Simulation summary

| compound | space group | system | theory | result |
|---|---|---|---|---|
| cassiterite (tin dioxide) | - | H$_{\mathrm{i}}$–N$_{\mathrm{O}}$, charge 0, Cs symmetry | HSE06 at r2SCAN's lattice | bond length H-N (at the defect) 1.022 Å; distance H···O (to the nearest acceptor that the defect's H faces) 2.161 Å |
| h-BN | P63/mmc | N on B's site next to interstitial H, at the measured lattice, charge 0, Cs symmetry | HSE06 | bond length H-N (at the defect) 1.002 Å; distance H···N (to the nearest acceptor that the defect's H faces) 1.99 Å; mean distance from N to 2 N neighbours (for the defect's N) 1.403 Å |